Computed values

With r²SCAN, we obtain for the Mössbauer signal from 197Au nuclei in SrCuAuP (#129) a quadrupole splitting ΔE_Q of Au of 4.22 mm/s, an electric field gradient (EFG) V_zz at gold nuclei of 39.8 ×10²¹ V/m² and an asymmetry parameter η of the Au EFG tensor of 0.00.